{"compound": "Co3 Ni1 Zr2", "space_group": "No. 166", "system": "+1.5% biaxial strain in the (10-10) plane", "method": "LDA", "calculated band gap [eV]": 0.00}
{"compound": "S3 Se1 Sn2", "space_group": "No. 2", "method": "HSE06+D3(BJ)", "calculated band gap [eV]": 1.62}